Crystal  Symmetry  System  Theory  Result
CrPt6As  P4/mmm  -  DFT-LDA  magnetic moment 0.44 μB per atom
Ga2B3As3Sb2  Imm2  -  PET-OMat-S (machine-learned potential)  elastic Debye temperature 309.2 K
CaSnO3  P4/mbm  on the lattice of CaZrO3  DFT-LDA  computed smallest direct gap 2.430 eV
PbCdSn2Se4  P2  -  r2SCAN meta-GGA  computed band gap 0.00 eV